Simulation summary

Crystal	Symmetry	Case	Method	Remark	Result
BaMnFe4O8	P-31m	-	HSE06	-	cell volume per atom 13.0 Å^3/atom
CsBaSi₂NH₆F₂₂	P1	-	derived from DFT (r2SCAN)	-	band gap of the r2SCAN starting point for G0W0 4.72 eV
AgSiTe₂	P4/nmm	-	r2SCAN+rVV10	-	total magnetic moment per atom 0.00 μB per atom
ZnHfRuO6	Pbcn	-	r2SCAN+rVV10	-	maximum on-site magnetic moment 1.06 Bohr magnetons; magnetization 0.23 T; modulus of the electron spin polarization P(EF) 100 %; energy by which FM order is favored over the best competing order 4 meV per magnetic atom
GeIr₂O₇	C222₁	-	r²SCAN	-	mass density 8.83 g/cc; energy above the convex hull of competing phases 47 meV per atom; cohesive energy Ec 4.87 eV per atom; N(EF) 0.34 per eV per atom
Cd6BeNiCr16S32	Cm	(001) surface	r²SCAN	may be polar	surface energy σ 0.99 J/m2
Sc3Co2Pd4Sn3	I4/mmm	-	LDA	-	G-modulus 53 GPa; Young modulus 142 GPa
BiCu₃O₄	P-1	-	r2SCAN+rVV10	-	cell volume per atom 13.1 Å^3/atom